Simulation summary

compound  space group  case  theory  local moment on the V atom (charge -1, in its PAW sphere) [μB]
ordered Ga0.125Al0.875N  Cm, monoclinic  vanadium substituting for Ga, chemically ordered alloy  DFT-r2SCAN  2.35